* MgO (space group Fm-3m), Cu on Mg's site, in the growth that favours it most: r2SCAN with HSE06 band edges formation energy with the Fermi level at midgap 0.66 eV
* Ba2Ni3 (space group P-3m1): r2SCAN+rVV10 exfoliation energy (E$_{exf}$) 42.2 meV/Å², E$_{exf}$ 125 meV/atom, single-layer electronic density of states at the Fermi energy 0.92 per eV per atom, monolayer work function 2.77 eV, single-layer total magnetization 1.3 μB per formula unit
* iridium triarsenide (space group Im-3, #204), (110)-oriented surface, 2 As termination above Ir$_{2}$As$_{2}$, from the bulk band edges: r2SCAN electron affinity (EA) 4.19 eV
* PdNiSi$_{2}$ (space group Pmc2$_{1}$, #26), (001)-oriented surface, half a layer of Si termination above NiPd: r2SCAN work function Φ 4.82 eV